{"compound": "tetragonal CaCoSb2", "space_group": "P4/nmm", "system": "Au_Co defect, 1 in 8", "method": "PBEsol+DMFT", "largest screened d-shell local moment in the paramagnetic phase [μ_B]": 0.627, "maximum instantaneous local moment of a d shell [μ_B]": 1.494}
{"compound": "orthorhombic YTaN2O", "space_group": "Pmc21", "system": "Va_O^{0} defect, 40-atom cell, from the pure elements", "method": "PBEsol", "defect formation energy [eV]": 5.14}
{"compound": "gupeiite (triiron silicide)", "system": "Rh_Fe defect (next to 8 Fe), 1 in 24", "method": "PBEsol+DMFT", "largest screened d-shell local moment in the paramagnetic phase [μ_B]": 2.349, "maximum instantaneous local moment of a d shell [μ_B]": 2.614}
{"compound": "triclinic NaIBr3", "space_group": "P-1", "system": "S_Br defect (3-fold site), 1 in 18", "method": "PBEsol+SOC", "net spin magnetic moment per cell [μ_B]": 0.972, "maximum spin magnetic moment on a single atom [μ_B]": 0.310, "maximum on-site orbital magnetic moment (absolute value) [μ_B]": 0.026}
{"compound": "Sr4Mg3Zn2", "system": "(110) film, about 8 Å thick (on the ordered crystal's own axes), with Ga for the outermost Zn", "method": "r2SCAN", "average DOS within approximately ±0.2 eV of the Fermi level [states/eV per atom]": 0.997}
{"compound": "hexagonal Co3Ag", "space_group": "P-6m2", "method": "PBEsol", "remark": "without LO-TO splitting", "ω_max(Γ) [cm⁻¹]": 307}
{"compound": "YSc3Al4N8", "space_group": "Cm", "method": "r2SCAN", "unit cell dimension a [Å]": 9.756, "cell parameter along the b axis [Å]": 4.476, "cell parameter along the c axis [Å]": 8.484}
{"compound": "rhombohedral LaPdAuAg", "space_group": "R3m", "method": "PBEsol", "atomic volume [Å³ per atom]": 21.5}
{"compound": "BaZn2Al5", "space_group": "Immm", "method": "r2SCAN", "atomic volume [Å³ per atom]": 20.0}
{"compound": "triclinic Ca2Rh2In7Sn", "space_group": "P1", "system": "close pair", "method": "PBEsol", "average DOS within approximately ±0.4 eV of the Fermi level [states/eV per atom]": 0.280}
{"compound": "Al5PAsSb3", "space_group": "R3m", "method": "PBEsol", "directional harmonic mean hole mass ⟨1/mh*⟩⁻¹ [m_e]": 0.214, "Hill shear modulus [GPa]": 32.73, "Young's modulus (Voigt–Reuss–Hill average) [GPa]": 83.26, "elastic stiffness constant C11 [GPa]": 109.0, "elastic stiffness constant C12 [GPa]": 37.83}
{"compound": "ZnTe", "space_group": "F-43m", "system": "As substituting for Zn, 1 in 27", "method": "r2SCAN", "remark": "doubtful: the moment doesn't fit the electron count, so bands are partly filled on this k-mesh", "net spin magnetic moment per cell [μ_B]": 0.770, "maximum spin magnetic moment on a single atom [μ_B]": 0.255}